[SevenNet-0 (machine-learned potential)] trigonal HgZn5O6 (P3m1, trigonal): bulk modulus B0 = 121 GPa
[DFT-PBEsol] YH, sheet: average DOS within approximately ±0.2 eV of the Fermi level = 0.858 states/eV per atom
[DFT (LDA)] Pb2C (Imm2), at 4 GPa: V/N = 21 Å³ per atom
[PBE+D3(BJ)] tetragonal CuScF2Br2 (P4mm, tetragonal): average DOS within approximately ±0.2 eV of the Fermi level = 0.161 states/eV per atom